* YBiSbO4Br (I4/mmm), +1.5% biaxial strain in the (001) plane, other dimensions held: GGA-PBEsol E_strained − E_unstrained 6.184 meV/atom, mean in-plane stress (negative in compression) 3.916 GPa
* ordered Cd₀.₅Zn₀.₅O (P3m1), +1.5% biaxial strain in the (10-10) plane: r²SCAN E_strained − E_unstrained 2.927 meV/atom, mean in-plane stress (negative in compression) 2.273 GPa
* CoCuAl₂ (Cmme), +3% biaxial strain in the (001) plane: GGA-PBE (remark: doubtful) E_strained − E_unstrained 21.23 meV/atom, mean in-plane stress (negative in compression) 9.027 GPa
* MoS2, sheet, +3% uniaxial strain along a shortest lattice vector, other dimensions held: PET-OMAD-S (machine-learned potential) E_strained − E_unstrained 9.696 meV/atom, uniaxial stress as force per unit width (positive for tension) 3.565 N/m
* GeBiSbTe4, sheet, +4.8% biaxial strain in its plane: SevenNet-l3i5 (machine-learned potential) E_strained − E_unstrained 24.06 meV/atom, average in-plane stress σ2D (+ tensile, − compressive) 3.163 N/m
* In₅Sn (R32), +2% biaxial strain in the (0001) plane, other dimensions held: GGA-PBEsol (remark: doubtful) E_strained − E_unstrained 5.542 meV/atom
* TiSi (Cmmm), +1.5% biaxial strain in the (001) plane: LDA (remark: doubtful) E_strained − E_unstrained 3.684 meV/atom
* ordered Sn₀.₅Ge₀.₅O (P4/nmm), -1.5% biaxial strain in the (001) plane: LDA E_strained − E_unstrained 4.889 meV/atom, mean in-plane stress (negative in compression) -3.552 GPa
* HgIn (R3̄m), +2.4% biaxial strain in the (0001) plane: r2SCAN+SOC (remark: doubtful) E_strained − E_unstrained 1.533 meV/atom
* orthorhombic MgGeN2 (Pna21), -3% biaxial strain in the (001) plane, other dimensions held: PET-OMat-S+D3(BJ) (machine-learned potential) E_strained − E_unstrained 27.29 meV/atom, mean in-plane stress (negative in compression) -13.28 GPa
* InGaSeTe (P6̄m2), +3.6% uniaxial strain along [11-20], other dimensions held: PBE+D3(BJ) E_strained − E_unstrained 6.759 meV/atom, uniaxial stress σ (positive in tension) 2.107 GPa
* tetragonal BaTiO₃ (P4mm), +1% biaxial strain in the (001) plane: PBEsol+U (remark: doubtful) E_strained − E_unstrained 2.253 meV/atom, mean in-plane stress (negative in compression) 3.006 GPa
* Sn₃Pb₃Si₂ (P3m1), +1% uniaxial strain along [1-100]: MACE-MPA-0 (machine-learned potential) E_strained − E_unstrained 0.399 meV/atom, uniaxial stress σ (positive in tension) 0.382 GPa
* Ti₂HfMoC₄ (C2/m), -2.4% uniaxial strain along [010]: PET-OMAD-S (machine-learned potential) E_strained − E_unstrained 7.455 meV/atom, uniaxial stress σ (positive in tension) -9.712 GPa
* CuAlCl₄ (P2/m), +2.4% uniaxial strain along [100], other dimensions held: PBE+D3(BJ) E_strained − E_unstrained 0.579 meV/atom, uniaxial stress σ (positive in tension) 0.529 GPa
* GaBP₂ (P3m1), -0.8% biaxial strain in the (0001) plane: PET-OMat-S (machine-learned potential) E_strained − E_unstrained 1.458 meV/atom, mean in-plane stress (negative in compression) -1.850 GPa
* wurtzite InSb, -1.5% biaxial strain in the (0001) plane, other dimensions held: GGA-PBEsol E_strained − E_unstrained 5.274 meV/atom, mean in-plane stress (negative in compression) -1.679 GPa
* monoclinic ZrO₂ (P2₁/c), -1% uniaxial strain along [010]: r²SCAN (remark: doubtful: it includes the strain energy of another functional's geometry) E_strained − E_unstrained 1.353 meV/atom
* pyrochlore Y₂Mn₂O₇, -1% biaxial strain in the (110) plane: SevenNet-0 (machine-learned potential) E_strained − E_unstrained 2.426 meV/atom, mean in-plane stress (negative in compression) -3.404 GPa
* Pt₂Ru₂GeSi₃ (Pm), +3% biaxial strain in the (001) plane, other dimensions held: PET-OMAD-S (machine-learned potential) E_strained − E_unstrained 33.06 meV/atom, mean in-plane stress (negative in compression) 11.45 GPa
* half-Heusler TaFeSb (F4̄3m), +3% uniaxial strain along [110], other dimensions held: CHGNet 0.3.0 (machine-learned potential) E_strained − E_unstrained 7.993 meV/atom, uniaxial stress σ (positive in tension) 4.569 GPa
* ScInO3 (R32), +2% biaxial strain in the (0001) plane, other dimensions held: SevenNet-0 (machine-learned potential) E_strained − E_unstrained 12.18 meV/atom, mean in-plane stress (negative in compression) 7.436 GPa
* Cd3Hg2Se5 (I-4m2), -1.2% biaxial strain in the (110) plane: GGA-PBEsol E_strained − E_unstrained 1.136 meV/atom, mean in-plane stress (negative in compression) -0.496 GPa
* ordered In₀.₇₅Al₀.₂₅N (C2/m), +1% uniaxial strain along [001]: GFN1-xTB (tight binding) E_strained − E_unstrained 1.009 meV/atom, uniaxial stress σ (positive in tension) 2.302 GPa
* Pb₃Ti₂SnO₉ (P4mm), -1.6% biaxial strain in the (001) plane: GGA-PBEsol E_strained − E_unstrained 0.813 meV/atom, mean in-plane stress (negative in compression) -0.623 GPa
* BaSi (Cmcm), +1.5% biaxial strain in the (001) plane: SevenNet-0 (machine-learned potential) E_strained − E_unstrained 2.037 meV/atom, mean in-plane stress (negative in compression) 0.691 GPa
* Hg5Se2Te3 (R3m), +1% biaxial strain in the (001) plane: GGA-PBE E_strained − E_unstrained 1.428 meV/atom, mean in-plane stress (negative in compression) 0.664 GPa
* Mg₂CdZnO₄ (P4mm), +1.6% uniaxial strain along [110]: GGA-PBEsol E_strained − E_unstrained 1.263 meV/atom, uniaxial stress σ (positive in tension) 2.476 GPa
* ordered Si₀.₅Ge₀.₅ (Pmma), -2.4% uniaxial strain along [001]: GFN1-xTB (tight binding) E_strained − E_unstrained 3.076 meV/atom, uniaxial stress σ (positive in tension) -1.734 GPa
* Cu3VSeS3 (R3m), +1.5% biaxial strain in the (0001) plane: GGA-PBEsol E_strained − E_unstrained 1.789 meV/atom, mean in-plane stress (negative in compression) 1.108 GPa
* Sc₂InGaO₆ (Cm), +2.4% biaxial strain in the (001) plane: GGA-PBEsol E_strained − E_unstrained 9.123 meV/atom, mean in-plane stress (negative in compression) 5.290 GPa
* InGaAl₂Se₆ (R3), +2% uniaxial strain along [11-20], other dimensions held: PET-MAD-S 1.6 (machine-learned potential) E_strained − E_unstrained 3.247 meV/atom, uniaxial stress σ (positive in tension) 2.322 GPa